First-principles data

[DFT-r2SCAN] cubic BeTe (#216), in shear on (111) along [-1-12], other stresses relaxed: shortest Be-Te distance (among the unstrained crystal's neighbours, at the highest stress) = 2.36 Å, longest Be-Te distance (among the unstrained crystal's neighbours, at the highest stress) = 2.71 Å